Simulation summary

HSE06 gives a (0001)-oriented In surface (space group P6$_3$/m) (d$_{slab}$ = 9.8 Å) (remark: doubtful: it includes the strain energy of another functional's geometry) a surface energy of 0.34 J/m2. Measurements on In (I4/mmm) find a mean surface energy of 0.63 J/m² (generally measured just below melting point).
HSEsol gives a (10$\bar{1}$0)-oriented Zn$_6$La$_2$Ge$_3$ surface (space group P$\bar{6}$2m) (d$_{slab}$ = 19.7 Å) a theoretical band gap of 0.00 eV.